{"formula": "TaBO4", "sg": "I41/a", "case": "gap: HSE06, wavelength: 400, thickness: 500", "xc": "r2SCAN with independent particles and HSE06's gap, at 400 nm", "refractive index at 400 nm, if that lies below the direct gap": 2.32, "birefringence at 400 nm, if that lies below the direct gap": 0.104}
{"formula": "BeAlAsTe", "sg": "R3m", "xc": "DFT-r2SCAN", "density [g/cm³]": 4.34}